r2SCAN run on diamond cubic Si [Fd-3m], Au-H pair (Au_Si–Hᵢ), charge 0, Cs symmetry, atom: the defect's H, with 1 Si and 1 Au as neighbours (remark: the ground state's spin is unsure) finished: bond angle Si-H-Au = 96 degrees